Calculated properties

[r²SCAN+rVV10] a-(SiO2)0.55(Na2O)0.25(CaO)0.11(MgO)0.08(Al2O3)0.01 (remark: a learned potential made the glass; the cells have voids): harmonic heat capacity (100 K) = 0.355 J/(g K), harmonic heat capacity (150 K) = 0.525 J/(g K), harmonic heat capacity (200 K) = 0.652 J/(g K), harmonic heat capacity (250 K) = 0.750 J/(g K), harmonic heat capacity (300 K) = 0.827 J/(g K), harmonic heat capacity (400 K) = 0.938 J/(g K)